First-principles data

Formula & Symmetry & System & Theory & ε$_{∞}$ used in AMSET \\
\hline
In$_{2}$SiTe & I$\bar{4}$2d & - & perturbation theory (r²SCAN) & 11.8 \\
MgCd$_{2}$Se$_{3}$ & Imm2 & - & perturbation theory (r²SCAN) & 5.5 \\
CsK(BH4)2 & R-3m & - & perturbation theory (r²SCAN) & 2.3 \\
CuPt-ordered GaAs$_{0.5}$P$_{0.5}$ & - & - & perturbation theory (r²SCAN) & 10.3 \\
ordered Mg$_{0.75}$Cd$_{0.25}$Te & P$\bar{4}$3m & - & perturbation theory (r²SCAN) & 5.5 \\
defect chalcopyrite mercury gallium telluride & - & - & perturbation theory (r²SCAN) & 10.0 \\
chalcopyrite silver gallium telluride & - & - & perturbation theory (r²SCAN) & 10.0 \\
MgCdSe2 & Pna21 & temperature: 300, bands: hse06, carriers: holes, doping: 19 & perturbation theory (r²SCAN) & 5.1 \\
ordered ZnSe$_{0.25}$S$_{0.75}$ & Pmn2$_{1}$ & - & perturbation theory (r²SCAN) & 5.6 \\
SbS2 & P21 & - & perturbation theory (r²SCAN) & 10.0 \\
Na$_{3}$BP$_{2}$ & P2$_{1}$/c & - & perturbation theory (r²SCAN) & 4.5 \\
In$_{2}$Te$_{2}$S & Cc & - & perturbation theory (r²SCAN) & 7.5 \\